Computed values

LDA gives Mg3Al (Pm-3m) a mean atomic volume of 20.0 Å3/atom.
SCAN gives MgIn<sub>3</sub> (Pm-3m, No. 221) a mean atomic volume of 23.8 Å3/atom.
GFN1-xTB (tight binding) predicts that Al4P3N (R3m) has a mean atomic volume of 19.4 Å3/atom.
HSE06 gives AuInGa<sub>2</sub> (P4/mmm, No. 123) a mean atomic volume of 20.1 Å3/atom.